DFT results

| compound | symmetry | system | functional | density of electronic states g(E) within roughly 0.2 eV on either side of the Fermi level [states/eV per atom] |
|---|---|---|---|---|
| (110) intermetallic ZrAg₂In surface | Fm3̄m, No. 225 | 4.7 Å film | PBEsol | 0.825 |